DFT results

[HSE06 hybrid DFT] wurtzite gallium nitride, Cd_Ga-Zn_Ga, charge -1, spin 1/2, about C1 symmetry, nucleus: Ga with 4 N at 1.92 to 1.95 Å, 1.92 Å from the atom with the most spin (remark: the isotropic part lacks core polarization): principal ⁶⁹Ga hyperfine value (smallest in size) = -81.5 MHz, principal ⁶⁹Ga hyperfine value (middle in size) = -84.7 MHz, principal ⁶⁹Ga hyperfine value (largest in size) = -88.7 MHz
[HSE06 hybrid DFT] cubic gallium arsenide, Cr_Ga center, charge 0, spin 3/2, about C3v symmetry, nucleus: Ga with 4 As at 2.44 to 2.45 Å, 4.1 Å from the atom with the most spin, mean of 3 alike (remark: the isotropic part lacks core polarization): principal ⁶⁹Ga hyperfine value (smallest in size) = 37.7 MHz, principal ⁶⁹Ga hyperfine value (middle in size) = 38.0 MHz, principal ⁶⁹Ga hyperfine value (largest in size) = 42.4 MHz